r²SCAN ΔSCF on HSE06 geometries run on a-ZrO2 on a-SiO2, O atom (bonded to 1 Si at 1.63 Å and 2 Zr at 2.17 to 2.33 Å; 4.8 Å from the defect's centre; 0.1 Å into the amorphous ZrO2 from the interface) at an O vacancy (charge +2; 2.8 Å into the amorphous ZrO2 from the interface) in a stack (remark: atoms' shifts narrowly missed their lab check; one small model of the interface; includes a wider rearrangement of the stack; atoms move off their sites) finished: O 1s binding energy shift relative to the average inside the defect-free amorphous ZrO2 = 1.24 eV
HSE06 ΔSCF on r²SCAN geometries run on amorphous In-Ga oxide (In:Ga = 1:2), O atom (neighbours Ga at 1.83 Å (which has 4 O), Ga at 1.90 Å (3 O), In at 2.11 Å (5 O); 2.42 Å from the defect) at an O vacancy holding one H (charge +1; as H on metal; the missing O was bonded to 1 In and 2 Ga; nearest metals Ga at 1.7 Å, In at 2.2 Å, Ga at 2.4 Å, In at 3.2 Å and Ga at 3.6 Å) (remark: not checked against measurements; a learned potential made the glass; without the cell's charged background, about 0.2 eV higher per unit of positive charge) finished: O 1s core-level binding energy shift relative to the O average in the defect-free film = 0.86 eV
HSE06 ΔSCF on r²SCAN geometries run on amorphous Ga-Zn oxide (Ga:Zn = 1:2), O atom (of a hydroxyl; neighbours Zn at 2.08 Å (which has 4 O), Zn at 2.21 Å (3 O), Zn at 2.24 Å (5 O); H at 0.969 Å; 0.97 Å from the defect) at interstitial H (charge -1; as a hydroxyl; nearest metals Zn at 2.3 Å, Zn at 2.4 Å, Zn at 2.6 Å, Zn at 2.7 Å and Ga at 3.0 Å) (remark: a learned potential made the glass; metals trap two of the electrons, and in HSE06 such forms are almost never as stable as charge +1; includes a lasting rearrangement of the glass; without the cell's charged background, about 0.2 eV higher per unit of positive charge) finished: O 1s core-level binding energy shift relative to the O average in the defect-free film = 0.62 eV
PBEsol ΔSCF on r²SCAN+rVV10 geometries run on clean bixbyite Y2O3(111) surface, O atom (bonded to H and C, and to Y of the surface) of intact adsorbed HCOOH, coverage 0.52 per nm² (remark: not checked against measurements; at best metastable, as a reacted form is lower) finished: O 1s core-level shift (CLS) from the O with H and C as bonded neighbors in an isolated HCOOH molecule = -3.33 eV
HSE06 ΔSCF on r²SCAN+rVV10 geometries run on clean (100) surface of MgO, O atom (bonded to H and C, and to Mg of the surface; donating an H bond to O) of intact adsorbed iPrOH, coverage 0.71 per nm² (remark: not checked against measurements) finished: ΔE_B O 1s vs. gas-phase iPrOH O bonded to H and C = -1.39 eV
HSE06 ΔSCF run on Al2O3-on-GaN heterostructure with (0001) substrate orientation, O atom (bonded to 3 Al at 1.81 to 1.97 Å; 1.6 Å from the defect's centre; 3.4 Å into the amorphous Al2O3 from the interface at the N face (000-1) of GaN) at interstitial H (charge +1; 2.1 Å into the amorphous Al2O3 from the interface at the N face (000-1) of GaN) in a stack (remark: atoms' shifts narrowly missed their lab check; one small model of the interface; the glass has partly ordered; includes a wider rearrangement of the stack) finished: O 1s binding energy shift relative to the average inside the defect-free amorphous Al2O3 = 0.76 eV
PBEsol ΔSCF on HSE06 geometries run on SiO2/4H-SiC(1-100) interface, O atom (bonded to 2 Si at 1.61 to 1.62 Å with an angle of 146°; 5.2 Å from the defect's centre; 6.0 Å into the amorphous SiO2 from the other interface) at an O vacancy (charge 0; 4.6 Å into the amorphous SiO2 from the interface) in a stack (remark: atoms' shifts narrowly missed their lab check; one small model of the interface) finished: O 1s BE shift vs. the same atom without the defect = -0.02 eV, initial-state O 1s binding energy shift relative to the same atom in the defect-free structure = -0.01 eV, final-state component of the O 1s CLS vs. the same atom in the defect-free cell = -0.01 eV
PBEsol ΔSCF on HSE06 geometries run on amorphous HfO2 on amorphous SiO2, O atom (bonded to 3 Hf at 2.05 to 2.11 Å; 2.5 Å from the defect's centre; 2.1 Å into the amorphous HfO2 from the interface) at an O vacancy with added H (charge -1; 1.6 Å into the amorphous HfO2 from the interface) in a stack (remark: atoms' shifts narrowly missed their lab check; one small model of the interface; includes a wider rearrangement of the stack; atoms move off their sites) finished: O 1s BE shift vs. the same atom without the defect = -0.50 eV, initial-state O 1s binding energy shift relative to the same atom in the defect-free structure = -0.50 eV, final-state component of the O 1s CLS vs. the same atom in the defect-free cell = 0.00 eV
r²SCAN ΔSCF on r²SCAN+rVV10 geometries run on (0001)-oriented hexagonal La2O3 with a hydroxylated surface carrying 10.0 OH sites per nm², surface O atom (bonded to 2 La, and to Zr of the adsorbate; 0.2 Å below the adsorbate-free surface's top heavy atom) beside the adsorbed product of the step O-Zr(NMe2)3* + H2O → O-Zr(NMe2)2(OH)* + HNMe2 (earlier: Zr(NMe2)4 binds at O-H and loses NMe2 as HNMe2), coverage 0.83 per nm² (remark: its lab check passed, but had no case like this; one of several forms of this termination; the surface is metastable, as it has a lower form; the substrate's O line converged slowly; the product may have lower forms; a little less sure, as it converged slowly) finished: O 1s BE shift from the substrate signal = 0.34 eV, core-hole screening contribution to the O 1s BE shift relative to the substrate signal = 0.25 eV
RPBE ΔSCF on r²SCAN+rVV10 geometries run on bare Pd(111), O atom (bonded to C, and to Pd of the surface) of intact adsorbed acetic acid, coverage 0.95 per nm² (remark: not checked against measurements) finished: O 1s binding energy shift relative to O bonded to C in gas-phase AcOH (work function of the adsorbate-free surface added) = -1.29 eV
PBEsol ΔSCF on r²SCAN geometries run on monoclinic HfO2 (P21/c), In on Hf's site next to Zr on Hf's site, charge -1, atom: O with 1 Zr at 2.01 Å, 1 Hf at 2.09 Å and 1 In at 2.12 Å, 2.0 Å from the defect (remark: such values missed their lab check) finished: O 1s XPS chemical shift vs. the equivalent site in the defect-free crystal = -0.48 eV, O 1s core-level binding energy shift relative to the average over O sites in the perfect crystal = -0.72 eV
r²SCAN ΔSCF run on amorphous In-Zn-O with In:Zn = 2:1, O atom (of a hydroxyl; neighbours Zn at 2.03 Å (which has 5 O), Zn at 2.05 Å (4 O), Zn at 2.18 Å (6 O); H at 0.971 Å; 0.97 Å from the defect) at interstitial H (charge -1; as a hydroxyl; nearest metals Zn at 2.4 Å, Zn at 2.5 Å, Zn at 2.5 Å, Zn at 2.6 Å and In at 3.0 Å) (remark: a learned potential made the glass; it may ionize in a larger cell; metals trap two of the electrons, and in HSE06 such forms are almost never as stable as charge +1; without the cell's charged background, about 0.2 eV higher per unit of positive charge) finished: O 1s core-level binding energy shift relative to the O average in the defect-free film = 0.80 eV
r²SCAN ΔSCF run on amorphous In-Ga oxide (In:Ga = 1:5), O atom (neighbours Ga at 1.84 Å (which has 4 O), Ga at 1.84 Å (4 O), In at 2.26 Å (6 O)), defect-free, quenched sample 3 (remark: not checked against measurements; a learned potential made the glass) finished: O 1s core-level binding energy shift relative to the O average in the defect-free film = -0.08 eV
PBEsol ΔSCF on r²SCAN geometries run on Ti3AlC(001)/m-HfO2(001)/Ti3AlC(001) stack, O atom (bonded to 1 Al at 1.82 Å and 2 Hf at 2.06 to 2.10 Å; bonded to the added Al; 1.8 Å into the monoclinic HfO2(001) from the electrode's outer plane) at Al on Ti's site (in the electrode's outer plane) in a stack (remark: atoms' shifts narrowly missed their lab check; one small model of the interface; the stack's own moments are left out) finished: O 1s BE shift vs. the same atom without the defect = 0.10 eV, initial-state O 1s binding energy shift relative to the same atom in the defect-free structure = -0.06 eV, final-state component of the O 1s CLS vs. the same atom in the defect-free cell = 0.16 eV
LAK ΔSCF on r²SCAN geometries run on amorphous Ga-Zn oxide (Ga:Zn = 2:1), O atom (neighbours Zn at 1.86 Å (which has 4 O), Ga at 1.89 Å (5 O), Ga at 1.92 Å (5 O)), defect-free, quenched sample 5 (remark: not checked against measurements; a learned potential made the glass) finished: O 1s core-level binding energy shift relative to the O average in the defect-free film = -0.30 eV
HSE06 ΔSCF on r²SCAN geometries run on In-Ga-Zn oxide (amorphous, 1:1:2 metal atomic ratio), hydroxyl's O at interstitial H (charge +1) (remark: a learned potential made the glass; without the cell's charged background, about 0.2 eV higher per unit of positive charge; some sites include a lasting rearrangement of the glass) finished: average O 1s binding energy shift of 34 sites with respect to the O average in the defect-free film = 1.57 eV, XPS binding-energy shift of O 1s from the oxygen average in the defect-free film (lowest value among 34 sites) = 0.77 eV, O 1s chemical shift with respect to the average O 1s binding energy in the defect-free film, highest of 34 sites = 2.42 eV, mean core-level binding-energy shift ΔE_B of O 1s (7 sites bonded to 2 In and 1 Zn, zero at the O average of the defect-free film) = 1.51 eV, mean core-level binding-energy shift ΔE_B of O 1s (3 sites bonded to 1 In and 1 Ga, zero at the O average of the defect-free film) = 1.50 eV
r²SCAN ΔSCF on HSE06 geometries run on a-Al2O3 on a-InGaZn4O7, O atom (bonded to 1 Ga at 1.84 Å, 2 Zn at 1.95 to 2.05 Å and 1 In at 2.21 Å; 3.0 Å from the defect's centre; 4.1 Å into the amorphous InGaZn4O7 from the interface) at C on O's site with added H (charge 0; spin moment 1 μB; 1.4 Å into the amorphous InGaZn4O7 from the interface) in a stack (remark: atoms' shifts narrowly missed their lab check; one small model of the interface; the mean of any spin-split line; includes a wider rearrangement of the stack; atoms move off their sites) finished: O 1s binding energy shift relative to the average inside the defect-free amorphous InGaZn4O7 = 0.42 eV
HSE06 ΔSCF on r²SCAN+rVV10 geometries run on Si(100)-(2×1):F with F–Si–Si–F dimers, O atom (bonded to 2 Si of the surface; one of 2 alike) of reacted RuO4 (split into O2Ru (on Si) and 2 × O (on Si)), coverage 0.85 per nm² (remark: not checked against measurements; other products may be lower) finished: O 1s core-electron binding energy shift (ΔCEBE) relative to O bound to Ru in an isolated RuO4 molecule = -1.58 eV
r²SCAN ΔSCF run on In-Ga-Zn oxide (amorphous, 1:1:4 metal atomic ratio), O atom (neighbours Zn at 1.96 Å (which has 4 O), In at 2.09 Å (4 O), In at 2.12 Å (4 O), Zn at 2.45 Å (4 O); 2.56 Å from the defect) at an O vacancy holding one H (charge +1; as H on metal; the missing O was bonded to 1 In, 1 Ga and 2 Zn; nearest metals Ga at 1.8 Å, Zn at 2.0 Å, In at 2.5 Å, Zn at 2.6 Å and Ga at 3.2 Å) (remark: not checked against measurements; a learned potential made the glass; without the cell's charged background, about 0.2 eV higher per unit of positive charge) finished: O 1s core-level binding energy shift relative to the O average in the defect-free film = 0.91 eV
r²SCAN ΔSCF on r²SCAN+rVV10 geometries run on hydroxylated wurtzite ZnO(0001), with 5.6 bridging OH per nm², O atom (bonded to C; 3.7 Å above the adsorbate-free surface's top heavy atom; one of 3 alike) of intact adsorbed Mo(CO)6, coverage 0.92 per nm² (remark: not checked against measurements; the slab has an unscreened polarization field; a bond of the surface opens) finished: ΔE_B(O 1s) vs. O bonded to C in gas-phase molybdenum hexacarbonyl = -3.50 eV, initial-state part of the O 1s shift (relative to O bonded to C in gaseous hexacarbonylmolybdenum) = -2.33 eV, final-state (screening) part of the O 1s shift (relative to O bonded to C in gaseous hexacarbonylmolybdenum) = -1.17 eV
HSE06 ΔSCF run on amorphous SiO2 on amorphous InGaZnO4 (model 2), O atom (bonded to 2 Ga at 1.96 to 2.09 Å, 1 Zn at 1.98 Å and 1 In at 2.08 Å; 2.5 Å from the defect's centre; 3.4 Å into the amorphous InGaZnO4 from the interface) at an O vacancy with 2 N in place of 2 O beside it (charge 0; 2.6 Å into the amorphous InGaZnO4 from the interface) in a stack (remark: atoms' shifts narrowly missed their lab check; one small model of the interface; includes a wider rearrangement of the stack; atoms move off their sites) finished: O 1s binding energy shift relative to the average inside the defect-free amorphous InGaZnO4 = 0.08 eV
PBEsol ΔSCF on r²SCAN+rVV10 geometries run on hydroxylated α-Al2O3(0001) termination with 15.3 μ-OH/nm², surface O atom (bonded to H and 2 Al, and to Zr of the adsorbate; level with the adsorbate-free surface's top heavy atom) beside the adsorbed product of the step O-H* + O-ZrCl3* → (O)2ZrCl2* + HCl (earlier: ZrCl4 binds at O-H and loses Cl as HCl), coverage 0.73 per nm² (remark: its lab check passed, but had no case like this; the product may have lower forms) finished: O 1s BE shift from the substrate signal = 1.97 eV
HSE06 ΔSCF on r²SCAN geometries run on alpha-quartz GeO2, Si-Y pair (SiGe–YGe), charge -1, atom: O with 1 Si at 1.58 Å and 1 Y at 2.10 Å, 1.6 Å from the defect (remark: such values missed their lab check) finished: O 1s BE shift vs. pristine crystal = -2.24 eV
r²SCAN ΔSCF run on amorphous In-Ga-Zn oxide (In:Ga:Zn = 3:1:1), O atom (neighbours Zn at 1.89 Å (which has 4 O), In at 2.19 Å (6 O), In at 2.21 Å (5 O), In at 2.27 Å (5 O); 3.0 Å from the defect) at an O vacancy (charge 0; the missing O was bonded to 3 In and 1 Zn; nearest metals In at 2.0 Å, In at 2.1 Å, Zn at 2.5 Å, In at 2.7 Å and Zn at 2.9 Å) (remark: not checked against measurements; a learned potential made the glass; it may ionize in a larger cell) finished: O 1s core-level binding energy shift relative to the O average in the defect-free film = -0.25 eV
LAK ΔSCF on r²SCAN geometries run on amorphous Ga-Zn-O with Ga:Zn = 5:1, O atom (neighbours Ga at 1.87 Å (which has 5 O), Ga at 1.90 Å (3 O), Ga at 1.91 Å (3 O); 2.25 Å from the defect) at an O vacancy with one H 2.8 Å away (charge -1; as H on metal; the missing O was bonded to 3 Ga; the metals nearest to the vacant site are Ga at 1.5 Å, Ga at 1.6 Å, Ga at 2.3 Å, Ga at 2.9 Å and Ga at 3.1 Å) (remark: not checked against measurements; a learned potential made the glass; metals trap two of the electrons; without the cell's charged background, about 0.2 eV higher per unit of positive charge) finished: O 1s core-level binding energy shift relative to the O average in the defect-free film = -0.68 eV
HSE06 ΔSCF on r²SCAN geometries run on In-Ga-Zn oxide (amorphous, 2:1:2 metal atomic ratio), O atom (neighbours Ga at 1.81 Å (which has 4 O), Zn at 2.00 Å (4 O), In at 2.11 Å (5 O)), defect-free, quenched sample 6 (remark: not checked against measurements; a learned potential made the glass) finished: O 1s core-level binding energy shift relative to the O average in the defect-free film = -0.20 eV
r²SCAN ΔSCF run on In-Ga-Zn oxide (amorphous, 2:1:3 metal atomic ratio), O atom (neighbours Ga at 1.88 Å (which has 4 O), Zn at 2.00 Å (4 O), In at 2.14 Å (5 O), In at 2.38 Å (6 O)), defect-free, quenched sample 7 (remark: not checked against measurements; a learned potential made the glass) finished: O 1s core-level binding energy shift relative to the O average in the defect-free film = 0.29 eV
r²SCAN ΔSCF run on amorphous In-Ga-Zn oxide (In:Ga:Zn = 1:3:6), O atom (neighbours Zn at 1.90 Å (which has 4 O), Zn at 1.93 Å (4 O), Zn at 2.06 Å (4 O), Ga at 2.06 Å (5 O); 3.17 Å from the defect) at interstitial H (charge -1; as H on metal; nearest metals Zn at 1.7 Å, Zn at 1.9 Å, Zn at 2.0 Å, Zn at 3.1 Å and Zn at 3.4 Å) (remark: not checked against measurements; a learned potential made the glass; usually not the lowest form at this charge; includes a lasting rearrangement of the glass; without the cell's charged background, about 0.2 eV higher per unit of positive charge) finished: O 1s core-level binding energy shift relative to the O average in the defect-free film = -0.24 eV
HSE06 ΔSCF on r²SCAN+rVV10 geometries run on OH-terminated anatase TiO2(001) (4.7 terminal OH nm⁻²), O atom (in C6H15O3Ti; bonded to C and Ti, and to Ti of the surface) of the adsorbed product of the step O-Ti(OiPr)3* + H2O → O-Ti(OH)(OiPr)2* + iPrOH (earlier: Ti(OiPr)4 binds at O-H and loses OiPr as iPrOH), coverage 0.78 per nm² (remark: not checked against measurements; the real surface's full reconstruction is left out; the product may have lower forms) finished: oxygen 1s core-level binding-energy shift relative to O bonded to C and Ti in gaseous Ti(OiPr)4 = 0.49 eV
r²SCAN ΔSCF run on In-Ga-Zn oxide (amorphous, 2:3:1 metal atomic ratio), O atom (of a hydroxyl; neighbours Ga at 1.96 Å (which has 5 O), Ga at 2.09 Å (5 O), In at 2.19 Å (6 O); H at 0.989 Å; 0.99 Å from the defect) at interstitial H (charge +1; as a hydroxyl; nearest metals Ga at 2.6 Å, Ga at 2.6 Å, In at 2.7 Å, Zn at 2.8 Å and Ga at 2.8 Å) (remark: a learned potential made the glass; includes a lasting rearrangement of the glass; without the cell's charged background, about 0.2 eV higher per unit of positive charge) finished: O 1s core-level binding energy shift relative to the O average in the defect-free film = 1.25 eV
HSE06 ΔSCF on r²SCAN geometries run on In-Ga-Zn oxide (amorphous, 1:4:1 metal atomic ratio), O atom (neighbours Ga at 1.87 Å (which has 3 O), Zn at 2.08 Å (4 O), In at 2.17 Å (5 O), Ga at 2.29 Å (5 O); 2.87 Å from the defect) at an O vacancy holding two H (charge 0; as two H on metals; the missing O was bonded to 3 Ga; nearest metals Ga at 2.1 Å, Ga at 2.3 Å, Ga at 2.9 Å, Zn at 3.0 Å and Ga at 3.2 Å) (remark: not checked against measurements; a learned potential made the glass; includes a lasting rearrangement of the glass) finished: O 1s core-level binding energy shift relative to the O average in the defect-free film = -0.10 eV
PBEsol ΔSCF on r²SCAN geometries run on metal-insulator-metal stack (amorphous SiO2, TiN(001) electrodes, O excess of 1.7 atoms/nm²), O atom (bonded to 1 Si at 1.62 Å and 1 Ti at 1.88 Å with an angle of 95°; bonded to the added Ti; 4.0 Å into the amorphous SiO2 from the electrode's outer plane) at Ti on Si's site (2.1 Å into the amorphous SiO2 from the electrode's outer plane) in a stack (remark: atoms' shifts narrowly missed their lab check; one small model of the interface) finished: O 1s BE shift vs. the same atom without the defect = -2.00 eV, initial-state O 1s binding energy shift relative to the same atom in the defect-free structure = -0.95 eV, final-state component of the O 1s CLS vs. the same atom in the defect-free cell = -1.05 eV